Simulation summary

At the rev-vdW-DF2 level, a (110)-oriented CaCl2 surface (Fm-3m, No. 225) (11.7 Å film) shows a specific surface energy of 0.4 J m⁻².
According to r2SCAN+D3(BJ), a (110)-oriented CuP2 surface (P21/c, No. 14) (3.5 Å film) (remark: doubtful: it includes the strain energy of another functional's geometry) has a specific surface energy of 1.1 J m⁻².
According to revPBE, the (010) surface of Fe2SbAsS2 (P-1) (10.8 Å film) (remark: doubtful: it includes the strain energy of another functional's geometry) has a specific surface energy of 0.9 J m⁻².
At the DFT-PBEsol level, the (11-20) surface of SrMn2P2 (P-3m1) (5.7 Å film) shows a specific surface energy of 1.2 J m⁻².
At the PET-OMat-S (machine-learned potential) level, the (11-20) surface of CaMgGe2Si2 (R3m) (7.7 Å film) shows a specific surface energy of 0.8 J m⁻².
According to DFT-PBEsol, the (100) surface of CoPd (Pmmn) (6.6 Å film) has a specific surface energy of 2.1 J m⁻².
According to DFT-PBEsol, a (001)-oriented B27 TiSi surface (9.9 Å film) has a specific surface energy of 2.7 J m⁻².
According to DFT-PBEsol, a (100)-oriented ThRh2Si2 surface (I4/mmm, No. 139) (4.1 Å film) has a specific surface energy of 2.0 J m⁻².